crystal	symmetry	system	method	lower vibrational energy ħω of I perpendicular to the migration path (host atoms fixed) [meV]	energy ħω of the higher of the two I modes transverse to the diffusion path (frozen lattice) [meV]
trigonal Al3 Ni2	P-3m1	Iᵢ migration, I on the Al site with that atom kicked out in the ground state, at the highest saddle point for 3D diffusion, where I has 6 Ni and 8 Al neighbors	r2SCAN	15	20